First-principles data

DFT (r2SCAN) predicts that intermetallic TiRh₂Al (Fm3̄m) has a lowest optical-branch frequency at the BZ center (negative for an imaginary mode) of 155.8 cm^-1.

PET-OMAD-S (machine-learned potential) predicts that Ti4AlGe (I422) has a lowest optical-branch frequency at the BZ center (negative for an imaginary mode) of 87.48 cm^-1.

PET-OMAD-S (machine-learned potential) gives barium palladium silicide (BaPdSi₂) (R3̄m) a lowest optical-branch frequency at the BZ center (negative for an imaginary mode) of 97.22 cm^-1.

DFT-LDA predicts that potassium silver carbide (KAgC₂) (P4/mmm) (-2.25% (110) biaxial strain) has a lowest optical-branch frequency at the BZ center (negative for an imaginary mode) of 63.05 cm^-1.